Simulation summary

Task: estimate the DFT (r2SCAN) result for germylrubidium (RbGeH₃) (P2₁/m).
Answer: electronic contribution to the dielectric constant from r2SCAN 3.29

Q: What does DFT (r2SCAN) give for MgSc₂O₄ (Fd3̄m)?
A: The electronic contribution to the dielectric constant from r2SCAN is 3.71.